First-principles data

We ran r²SCAN on a single Cl atom inserted into amorphous Ta₇₅Si₂₅ (in one cell, at the highest saddle of the easiest endless path, with nearby atoms Si 2.34, Ta 2.37, Ta 2.38, Ta 2.40, Ta 2.80 Å away, without zero-point energy) (remark: not checked against measurements; for H in metallic glasses such barriers are mostly above the measured ones; a learned potential made the glass) and found that its activation energy of permeation (per atom, from Cl2 gas) is 3.28 eV.
When a single Br atom inserted into amorphous Ti₃₅Si₂₂N₄₃ (no ZPVE, mean of per-cell values) is calculated with RPBE on rescaled r²SCAN geometries (remark: not checked against measurements; a saddle's energy may be too low, if the glass itself settled; leaves out a cell with no converged saddle; for H in metallic glasses such barriers are mostly above the measured ones; a learned potential made the glass), the activation energy of permeation (per atom, from Br2 gas) is 4.80 eV.